Simulation summary

rutile TiO2 with 1 Ti replaced by Al and 1 interstitial hydrogen in a supercell of 8 formula units, most stable configuration found, (101)-oriented film pseudomorphic on IrO2, P1 symmetry
functional: r2SCAN+rVV10
remark: not checked against measurements; for one orientation of the dopants; the film keeps a shear from its dopants' order
in-plane film strain due to the basal lattice mismatch (positive if tensile): -2.29 %
in-plane film strain due to the mismatch in c (positive if tensile): 7.42 %